{"compound": "rhombohedral antimony", "space_group": "R3̄m", "method": "DFT-LDA", "remark": "doubtful: it includes the strain energy of another functional's geometry", "energy relative to the Pm-3m structure [meV/atom]": -30.98}
{"compound": "cesium lead chloride (CsPbCl₃)", "space_group": "Amm2", "method": "DFT (PBE)", "energy relative to the Pm-3m structure [meV/atom]": -9.88}
{"compound": "sodium niobate (NaNbO₃)", "space_group": "R3c", "method": "DFT (PBEsol)", "energy relative to the Pm-3m structure [meV/atom]": -27.19}
{"compound": "hexagonal close-packed silicon", "method": "PET-OMAD-S (machine-learned potential)", "remark": "doubtful: it includes the strain energy of another functional's geometry", "energy relative to the Pm-3m structure [meV/atom]": 137.3}